DFT results

rev-vdW-DF2 gives the HfSi(210) surface reaction CHNH2* → CNH2* + H* (Si-terminated slab, cell edges b < c < a) (remark: this method missed its lab check) an activation energy (E_a) relative to the adsorbed reactant state of 1.09 eV.

RPBE//rev-vdW-DF2 gives SiH4* dissociation into SiH3* and H* on the Si-terminated C49-TiSi2(021) surface (a < c < b) (remark: the reactant is unbound in this method, so this means little) an activation energy (E_a) relative to the adsorbed reactant state of 0.13 eV.

RPBE//rev-vdW-DF2 gives decomposition of adsorbed CH3CH to adsorbed CH3 and adsorbed CH on the Mo(110) surface an activation energy (E_a) relative to the adsorbed reactant state of 0.96 eV.

RPBE//rev-vdW-DF2 gives the reaction AlH* → Al* + H* on Al-terminated γ-TiAl(110) an activation energy (E_a) relative to the adsorbed reactant state of 1.05 eV.

RPBE//rev-vdW-DF2 gives the reaction AlH2Cl* → AlHCl* + H* on Ir(111) (remark: a bond is so stretched that an adsorbate may be little more than its pieces) an activation energy (E_a) relative to the adsorbed reactant state of 0.17 eV.

r²SCAN+rVV10//rev-vdW-DF2 gives CH3CH2C(a) → CH3CHC(a) + H(a) on Al3Sc(111)-Al/Sc (remark: the same calculation in rev-vdW-DF2 missed its lab check) an activation energy (E_a) relative to the adsorbed reactant state of 0.50 eV.

RPBE//rev-vdW-DF2 predicts that the reaction ScCl* → Sc* + Cl* on Sc/Si-terminated ScSi(010) (axes c < a < b) (remark: the program warned about an electronic state) has an activation energy (E_a) relative to the adsorbed reactant state of 0.75 eV.

optB88-vdW//rev-vdW-DF2 gives SiH2I2(ads) → SiHI2(ads) + H(ads) on hexagonal MoSi2(10-11) (Si termination) (remark: the same calculation in rev-vdW-DF2 missed its lab check; the saddle is mainly another motion than the bond's breaking; further bonds break past the saddle) an activation energy (E_a) relative to the adsorbed reactant state of 0.22 eV and an E_TS − E(gas-phase reactant) of -0.51 eV.

rev-vdW-DF2 gives decomposition of adsorbed Ru(CO)2 to adsorbed Ru(CO) and adsorbed CO on the Ru(10-15) surface (remark: this method missed its lab check) an activation energy (E_a) relative to the adsorbed reactant state of 0.05 eV.

RPBE//rev-vdW-DF2 predicts that CH3CHCH(ads) → CH3CCH(ads) + H(ads) on Si-terminated NbSi2(10-12) has an activation energy (E_a) relative to the adsorbed reactant state of 0.81 eV.

rev-vdW-DF2 predicts that the reaction AlI* → Al* + I* on the Al/Co-terminated CoAl(110) surface (remark: this method missed its lab check; an earlier saddle may be higher) has an activation energy (E_a) relative to the adsorbed reactant state of 0.39 eV and an E_TS − E(gas-phase reactant) of -2.69 eV.

optB88-vdW//rev-vdW-DF2 gives the reaction Rh(CH2CHCH2)(CO)2* → Rh(CO)2* + CH2CHCH2* on Rh(211) (remark: the same calculation in rev-vdW-DF2 missed its lab check; an earlier saddle may be higher; the top lies below the separated reactants or products) an activation energy (E_a) relative to the adsorbed reactant state of -0.03 eV and an E_TS − E(gas-phase reactant) of -4.20 eV.

optB88-vdW//rev-vdW-DF2 gives Al(CH2CHCH2)I2(a) → Al(CH2CHCH2)I(a) + I(a) on RhAl(110)-Al/Rh (remark: the same calculation in rev-vdW-DF2 missed its lab check) an activation energy (E_a) relative to the adsorbed reactant state of 0.02 eV and an E_TS − E(gas-phase reactant) of -3.40 eV.

rev-vdW-DF2 gives HCHO* → CH2* + O* on Ni(111) (remark: this method missed its lab check) an activation energy (E_a) relative to the adsorbed reactant state of 0.82 eV and an E_TS − E(gas-phase reactant) of -0.20 eV.

optB88-vdW//rev-vdW-DF2 gives IrCl2(a) → IrCl(a) + Cl(a) on IrAl(110)-Al/Ir (remark: the same calculation in rev-vdW-DF2 missed its lab check; only an estimate, as no saddle converged) an activation energy (E_a) relative to the adsorbed reactant state of 0.29 eV.

RPBE//rev-vdW-DF2 gives breakdown of H2 already adsorbed on mixed hafnium/nitrogen-terminated HfN(100) into 2 adsorbed hydrogen atoms (remark: the program warned about an electronic state) an activation energy (E_a) relative to the adsorbed reactant state of 0.58 eV and an E_TS − E(gas-phase reactant) of 0.63 eV.

r²SCAN+rVV10//rev-vdW-DF2 gives the reaction CH3CH* → CH2CH* + H* on Al-terminated Al3Ti(110) (remark: the same calculation in rev-vdW-DF2 missed its lab check) an activation energy (E_a) relative to the adsorbed reactant state of 1.11 eV.

optB88-vdW//rev-vdW-DF2 predicts that C2H6(ads) → C2H5(ads) + H(ads) on Si-terminated NiSi2(111) (remark: the same calculation in rev-vdW-DF2 missed its lab check) has an activation energy (E_a) relative to the adsorbed reactant state of 1.61 eV and an E_TS − E(gas-phase reactant) of 1.35 eV.

optB88-vdW//rev-vdW-DF2 predicts that the elementary step *SiHN(C(CH3)(NCH(CH3)2))(CH(CH3)2) → *SiH + *iPr-amd on the Si termination of CoSi2(111) (iPr-amd: N,N'-diisopropylacetamidinate) (remark: the same calculation in rev-vdW-DF2 missed its lab check) has an activation energy (E_a) relative to the adsorbed reactant state of 1.10 eV.

rev-vdW-DF2 gives dissociation of adsorbed CH3CHNCH3 into adsorbed CH3CNCH3 and an adsorbed H atom on Si-terminated MnP-type RhSi(011) (axes b < a < c) (remark: this method missed its lab check) an activation energy (E_a) relative to the adsorbed reactant state of 0.73 eV and an E_TS − E(gas-phase reactant) of -0.85 eV.

RPBE//rev-vdW-DF2 gives the TiSi(210) surface reaction CH3CHCHC* → CH2CHCHC* + H* (Si-terminated slab, cell edges b < c < a) an activation energy (E_a) relative to the adsorbed reactant state of 1.22 eV.

RPBE//rev-vdW-DF2 predicts that CH3CCH(a) → CH3CC(a) + H(a) on NiAl(110)-Al/Ni has an activation energy (E_a) relative to the adsorbed reactant state of 1.35 eV and an E_TS − E(gas-phase reactant) of 0.22 eV.

rev-vdW-DF2 predicts that SiF3* dissociation to SiF2* + F* over the Ru/Si-terminated CsCl-type RuSi(110) slab (remark: this method missed its lab check) has an activation energy (E_a) relative to the adsorbed reactant state of 0.88 eV.

rev-vdW-DF2 predicts that *CH3NH2 → *CH2NH2 + *H on t-WSi2(112) (tetragonal phase, Si-terminated) (remark: this method missed its lab check) has an activation energy (E_a) relative to the adsorbed reactant state of 1.65 eV and an E_TS − E(gas-phase reactant) of 0.37 eV.

r²SCAN+rVV10//rev-vdW-DF2 predicts that the fragmentation of adsorbed Al(C2H5)3F into Al(C2H5)2F and C2H5 adspecies on Al-terminated Al3Ta(110) (remark: the same calculation in rev-vdW-DF2 missed its lab check) has an activation energy (E_a) relative to the adsorbed reactant state of 0.60 eV.

r²SCAN+rVV10//rev-vdW-DF2 gives CH3CH(CH2)NC(CH3)NCH(CH3)CH3(a) → CH3CH(CH3)NC(CH3)NC(CH2)CH3(a) + H(a) on CoSi(100)-Co/Si (remark: the same calculation in rev-vdW-DF2 missed its lab check; the barrier may be too low, as DFT didn't follow the whole path; the slab's lower magnetic state isn't used) an activation energy (E_a) relative to the adsorbed reactant state of 0.76 eV.

r²SCAN+rVV10//rev-vdW-DF2 predicts that the elementary step Ti(NH2)Br* → TiBr* + NH2* on TiN(100) with mixed N/Ti termination (remark: the same calculation in rev-vdW-DF2 missed its lab check) has an activation energy (E_a) relative to the adsorbed reactant state of 2.04 eV.

optB88-vdW//rev-vdW-DF2 predicts that the reaction CHNH* → CNH* + H* on Ni/Si-terminated NiSi(111) (remark: the same calculation in rev-vdW-DF2 missed its lab check) has an activation energy (E_a) relative to the adsorbed reactant state of 1.60 eV.